K_As in diarsenic triselenide (C2/m, #12) (at the 4i position with 3 Se nearest neighbours at 2.47 Å on average) was studied in r2SCAN+rVV10, where its potassium Bader net charge at a total defect charge of 0 equals 0.78 e and its potassium Bader net charge at a total defect charge of -2 equals 0.75 e.
K_Al in normal spinel magnesium aluminium oxide was studied in r²SCAN, where its potassium Bader net charge at a total defect charge of -2 equals 0.73 e.